Computed values

a 6-atom Co cluster on α-cristobalite SiO2(101) with 4.9 single silanols per nm², lowest heaped or upright form by r2SCAN+rVV10 (remark: may include a change of the surface itself) -> shortest Co-Co distance within the cluster 2.23 Å, shortest distance to a surface O atom 2.09 Å, net Bader charge on the cluster 0.11 e, net Hirshfeld spin moment on the cluster 13.8 μB, adhesion energy against the free cluster frozen in this shape (positive if bound) 1.54 eV
tetragonal rutile stannic oxide, Y atom occupying a Sn lattice site (Y_Sn), charge 0, spin 1/2, about Cs symmetry, nucleus: O with 3 Sn at 2.06 to 2.10 Å, 2.84 Å from the atom with the most spin, mean of 2 alike by HSE06 -> principal ¹⁷O hyperfine value (smallest in size) 2.08 MHz, principal ¹⁷O hyperfine value (middle in size) 2.37 MHz, principal ¹⁷O hyperfine value (largest in size) -11.9 MHz, core-polarization part of the isotropic ¹⁷O hyperfine coupling 3.67 MHz
monoclinic hafnium dioxide, Al–Sc complex (Al_Hf–Sc_Hf), charge -1, spin 1/2, about C1 symmetry, nucleus: Hf with 7 O at 2.03 to 2.28 Å, 3.68 Å from the atom with the most spin by HSE06 (remark: this charge is never the stable one) -> net spin on the atom (in its Voronoi cell) 0.001 electrons
HfO2 (polar orthorhombic, No. 29) doped with La and Mo on 12.5% and 6.25% of the cation sites respectively, mechanically free, single Hf26La4Mo2O64 SQS, monodomain, long axis as 1, polarization as 3, sign of P taken from the fluorite reference by HSE06 (remark: not checked against measurements; uncertain, as one strain is very soft) -> piezoelectric constant d33 -15.8 pm/V, piezoelectric constant d31 -102.6 pm/V, piezoelectric constant d32 1.1 pm/V, piezoelectric constant d15 -59.0 pm/V, piezoelectric constant d24 8.2 pm/V
Co substituting for Si at the coincidence interface of tetragonal MoSi2(110) with β-Si3N4(0001), one solute atom per 0.53 nm², matched at 3:1 surface cells, rotated by 29.9°, Si3N4 strained by 3.1% and 2.8% by PBEsol (remark: the same calculation in r2SCAN missed its lab check; an idealized interface, with no sites tried inside the Si3N4; the fracture surfaces are metastable) -> Rice-Wang change in the work of separation per solute atom (negative if embrittling) (solute on the MoSi2 fracture surface) -0.39 eV
gaseous arsenic trichloride (AsCl3), Cl atom (bonded to As; one of 3 alike), one molecule in free space by all-electron r2SCAN ΔSCF on r2SCAN+rVV10 geometries (remark: its lab check passed, but lacked some of these elements) -> core-level Cl 2p3/2 binding-energy shift (relative to Cl bonded to H in gaseous HCl) -1.32 eV
4H-silicon carbide, B–Mg complex (B_C–Mg_Si), 4H polytype, charge 0, spin 1/2, on the hexagonal site of Si and the quasi-cubic site of C, about C1 symmetry, nucleus: Si with 4 C at 1.86 to 1.89 Å, 1.86 Å from the atom with the most spin, the higher in isotropic coupling's size of 2 such by HSE06 (remark: this charge is never the stable one; the isotropic part lacks core polarization) -> principal ²⁹Si hyperfine value (smallest in size) 25.5 MHz, principal ²⁹Si hyperfine value (middle in size) 27.7 MHz, principal ²⁹Si hyperfine value (largest in size) 29.3 MHz
bare monoclinic-phase ZrO2 (-111) substrate, surface Zr atom (bonded to 6 O and H; 1.3 Å below the adsorbate-free surface's top heavy atom) beside intact adsorbed trisilylamine, surface concentration Γ = 0.75 nm⁻² by PBEsol ΔSCF on r2SCAN+rVV10 geometries (remark: its lab check passed, but had no case like this; its calibration, in a metal, may not carry over; at best metastable, as a reacted form is lower; less sure for a transition metal in a compound) -> core-level Zr 3d5/2 binding energy (from the vacuum level of the adsorbate-free surface, calibrated to one measured line) 186.35 eV
pristine Al(111), surface Al atom (bonded to 9 Al, and to Al of the adsorbate; 0.1 Å below the adsorbate-free surface's top heavy atom; one of 2 alike) beside the adsorbed product of the step AlCl3 → AlCl2* + Cl*, surface concentration Γ = 0.91 nm⁻² by r2SCAN ΔSCF on r2SCAN+rVV10 geometries (remark: its lab check passed, but had no case like this; the product may have lower forms) -> core-level Al 2p3/2 binding energy (from the Fermi level, calibrated to one measured line) 72.37 eV, core-level Al 2p3/2 binding-energy shift (relative to the substrate's own line) -0.28 eV, initial-state part of the Al 2p3/2 shift (relative to the substrate's own line) -0.30 eV, final-state (screening) part of the Al 2p3/2 shift (relative to the substrate's own line) 0.02 eV
Si DB backed by three Si atoms near the Si(001)/SiO2 interface, interface model 3, 0.8 Å into the Si from interface 2, total charge 0, reaction: Si• + H2O → Si-OH + H by RPBE + transition-state theory with a kT/h prefactor (remark: one path at one site in one model; the bonds that change differ from those named; the released atom ends up bonded, not free; an end point may not be fully relaxed; the reactants have a lower arrangement; not checked against measurements) -> log10 of the zero-point-corrected forward rate per second (at 125 °C) 4.3, log10 of the zero-point-corrected forward rate per second (at 400 °C) 8.0
zircon (ZrSiO4), vacancy–vacancy complex (V_O–V_O), charge -3, spin 1/2, about C1 symmetry, nucleus: Si with 3 O at 1.70 to 1.73 Å, 2.75 Å from the atom with the most spin by PBEsol on HSE06 geometries -> net spin on the atom (in its Voronoi cell) 0.087 electrons
one indium atom incorporated on the aluminum sublattice of RuAl at 4.2 Å below the Al/Ru-terminated (110) face by rev-vdW-DF2 (remark: this method missed its lab check on pure metals) -> substitution energy (In taken from gaseous InH3 minus 3/2 H2, Al returned to solid Al) -0.05 eV
gaseous Hf(NMe2)3(NSi2H6), name: tris(dimethylamido)(disilylamido)hafnium by ωB97M-V without VV10//ωB97X-D3(BJ) (remark: not checked against measurements) -> mean static electronic polarizability 30.4 Å³
silicon (100)-(2×1) surface whose dimers each carry one NH2 and one H, with NH2 always on the same side of the row, etch step (*Si)2(*SiH)Si(NH2) + HCl(g) → (*Si)2SiCl(NH2) + *SiH2 (HCl breaking the Si-Si dimer bond), 1.18 nm² surface cell by RPBE//r2SCAN+rVV10 (remark: r2SCAN+rVV10 missed its lab check on barriers; a higher saddle may lie on the way) -> transition-state energy (relative to the separated reactants) 1.11 eV, reverse barrier 1.36 eV
CO adsorbed on chlorinated α-Al2O3(0001), with 5.1 terminal Cl and 5.1 bridging OH per nm², coverage 0.73 per nm², intact by rev-vdW-DF2//r2SCAN+rVV10 (remark: not checked against measurements) -> adsorption energy (negative if bound) -0.22 eV
amorphous Ta2O5 between TiN(001) electrodes with 5.2 more O per nm², Ta atom (bonded to 5 O at 1.83 to 2.14 Å; 2.4 Å from the defect's centre; 3.3 Å into the amorphous Ta2O5 from the electrode's outer plane) at an O vacancy (1.9 Å into the amorphous Ta2O5 from the electrode's outer plane) in a stack by PBEsol ΔSCF on r2SCAN geometries (remark: atoms' shifts narrowly missed their lab check; one small model of the interface; a lower structure may be missing) -> core-level Ta 4f binding-energy shift (relative to the same atom without the defect) 0.08 eV, initial-state part of the Ta 4f shift (relative to the same atom without the defect) -0.02 eV, final-state (screening) part of the Ta 4f shift (relative to the same atom without the defect) 0.10 eV